- Ba3Pd4Al2 [C2/m]: DFT-r2SCAN volume-specific absorption cross-section σ_abs/V of a small sphere in H₂O (400–700 nm) 27 μm²/μm³, volume-specific absorption cross-section σ_abs/V of a small sphere in H₂O (700–1350 nm) 6.1 μm²/μm³
- Y4Cu2AuSb8 [I-42m]: DFT-r2SCAN volume-specific absorption cross-section σ_abs/V of a small sphere in H₂O (400–700 nm) 14 μm²/μm³, volume-specific absorption cross-section σ_abs/V of a small sphere in H₂O (700–1350 nm) 7.0 μm²/μm³
- Ti2NbPd8 [C2/m]: DFT-r2SCAN volume-specific absorption cross-section σ_abs/V of a small sphere in H₂O (400–700 nm) 8.5 μm²/μm³, volume-specific absorption cross-section σ_abs/V of a small sphere in H₂O (700–1350 nm) 3.8 μm²/μm³
- Ni4RuGa5 [P4/mmm]: DFT-r2SCAN volume-specific absorption cross-section σ_abs/V of a small sphere in H₂O (400–700 nm) 21 μm²/μm³, volume-specific absorption cross-section σ_abs/V of a small sphere in H₂O (700–1350 nm) 7.8 μm²/μm³
- Sc3Se3S [I4132]: DFT-r2SCAN volume-specific absorption cross-section σ_abs/V of a small sphere in H₂O (400–700 nm) 8.8 μm²/μm³, volume-specific absorption cross-section σ_abs/V of a small sphere in H₂O (700–1350 nm) 12 μm²/μm³
- SrPtGe2 [Cmcm]: DFT-r2SCAN volume-specific absorption cross-section σ_abs/V of a small sphere in H₂O (400–700 nm) 21 μm²/μm³, volume-specific absorption cross-section σ_abs/V of a small sphere in H₂O (700–1350 nm) 8.5 μm²/μm³
- half-Heusler LaPtBi [F-43m]: r2SCAN+rVV10 volume-specific absorption cross-section σ_abs/V of a small sphere in H₂O (400–700 nm) 16 μm²/μm³, volume-specific absorption cross-section σ_abs/V of a small sphere in H₂O (700–1350 nm) 2.0 μm²/μm³
- CaCuZn [Imm2]: DFT-r2SCAN volume-specific absorption cross-section σ_abs/V of a small sphere in H₂O (400–700 nm) 25 μm²/μm³, volume-specific absorption cross-section σ_abs/V of a small sphere in H₂O (700–1350 nm) 4.7 μm²/μm³
- Sc2Re3Al [P63/mmc]: DFT-r2SCAN volume-specific absorption cross-section σ_abs/V of a small sphere in H₂O (400–700 nm) 11 μm²/μm³, volume-specific absorption cross-section σ_abs/V of a small sphere in H₂O (700–1350 nm) 4.7 μm²/μm³
- Zr3Ir2PdZnAl2 [Amm2]: DFT-r2SCAN volume-specific absorption cross-section σ_abs/V of a small sphere in H₂O (400–700 nm) 13 μm²/μm³, volume-specific absorption cross-section σ_abs/V of a small sphere in H₂O (700–1350 nm) 5.1 μm²/μm³
- hafnium disilicide [Fddd]: DFT-r2SCAN volume-specific absorption cross-section σ_abs/V of a small sphere in H₂O (400–700 nm) 11 μm²/μm³, volume-specific absorption cross-section σ_abs/V of a small sphere in H₂O (700–1350 nm) 5.8 μm²/μm³
- ZrGeSi [Cmcm]: DFT-r2SCAN volume-specific absorption cross-section σ_abs/V of a small sphere in H₂O (400–700 nm) 10 μm²/μm³, volume-specific absorption cross-section σ_abs/V of a small sphere in H₂O (700–1350 nm) 3.9 μm²/μm³